Calculated properties

monoclinic AsGa₂In₂N₃ (space group Pm, no. 6) / PBEsol / ΔEf -0.04 eV per atom
Nb2CuRh (space group C2/m) / PET-OMat-S (machine-learned potential) / ΔEf -0.17 eV per atom
rhombohedral CoCu₃Mg₂ (space group R3̄m, no. 166) / r2SCAN / ΔEf 0.04 eV per atom
trigonal Mn₆N (space group P3̄1m, no. 162) / LDA / ΔEf -0.27 eV per atom
monoclinic Br₂HfSe₂ (space group C2/m, no. 12) / PET-OMAD-S+D3(BJ) (machine-learned potential) / ΔEf -1.23 eV per atom
rhombohedral Ba₃Lu₄O₉ (space group R3, no. 146) / r²SCAN+D3(BJ) / ΔEf -3.54 eV per atom
Cu3Au-type Pt₃Zr / MACE-MPA-0 (machine-learned potential) / ΔEf -1.02 eV per atom; vs experimental value: Pt3Zr (P63/mmc): formation enthalpy -552 kJ/mol (298 K)
tetragonal FH₂MgRb (space group P4/mmm, no. 123) / r2SCAN / ΔEf -1.38 eV per atom
AgCuHfSe3 (space group Cmcm) / PET-OMAD-S (machine-learned potential) / ΔEf -0.66 eV per atom
tetragonal Co₃CuNi₂ (space group P4/mmm, no. 123) / r²SCAN+rVV10 / ΔEf 0.03 eV per atom
Ga3Al3Sb5As (space group P3m1) / HSE06 (remark: doubtful: it includes the strain energy of another functional's geometry) / ΔEf -0.29 eV per atom
monoclinic Ge₂La₆SSe₃ (space group C2, no. 5) / PBEsol / ΔEf -1.71 eV per atom
La4AuGa (space group P4/mmm) / r²SCAN+SOC / ΔEf -0.47 eV per atom
monoclinic HgMgTe₄Zn₂ (space group Cm, no. 8) / BEEF-vdW / ΔEf -0.45 eV per atom
monoclinic O₇Sc₂SiSn (space group Cm, no. 8) / PBEsol / ΔEf -2.83 eV per atom
rhombohedral Hf₂RuTi₂ (space group R3̄m, no. 166) / r2SCAN / ΔEf -0.40 eV per atom
hexagonal MoSe₂Te₂Zr (space group P6̄m2, no. 187) / rVV10 / ΔEf -0.52 eV per atom
hexagonal CaGeZn (space group P6₃/mmc, no. 194) / AM05 / ΔEf -0.51 eV per atom
La2O2Te (space group P-3m1) / PBEsol / ΔEf -2.95 eV per atom
hexagonal As₂TiZr (space group P6₃mc, no. 186) / PBEsol / ΔEf -1.10 eV per atom
rhombohedral HgK₂P₂Rb₂ (space group R3̄m, no. 166) / LDA (remark: doubtful: it includes the strain energy of another functional's geometry) / ΔEf -0.38 eV per atom
trigonal Cl₆InPbSc (space group P312, no. 149) / r2SCAN / ΔEf -1.76 eV per atom
trigonal CoFK₂O₂ (space group P3̄m1, no. 164) / r²SCAN+rVV10 (remark: doubtful: it includes the strain energy of another functional's geometry) / ΔEf -1.89 eV per atom
hexagonal Cu₅Si (space group P6̄2m, no. 189) / SOGGA11 / ΔEf 0.00 eV per atom
Ca2PdPtH8 (space group C2/m) / PBEsol / ΔEf -0.46 eV per atom
rhombohedral Ga₃InSb₄ (space group R3m, no. 160) / TPSS (remark: doubtful: it includes the strain energy of another functional's geometry) / ΔEf -0.10 eV per atom
orthorhombic CdOSrTe (space group Cmc2₁, no. 36) / r2SCAN / ΔEf -1.69 eV per atom
hexagonal Ba₂CuP₂Zn (space group P6̄m2, no. 187) / HSE06 / ΔEf -0.81 eV per atom
triclinic HgSc₂SeTe₃ (space group P1, no. 1) / PET-OMat-S (machine-learned potential) / ΔEf -0.81 eV per atom
cubic SiTe₈V₄ (space group F4̄3m, no. 216) / LDA (remark: doubtful: it includes the strain energy of another functional's geometry) / ΔEf -0.27 eV per atom
monoclinic Na₂S₂Se₂SiZn (space group C2, no. 5) / r2SCAN / ΔEf -1.05 eV per atom
CuAlTe2 (space group R-3m) / PBEsol / ΔEf -0.15 eV per atom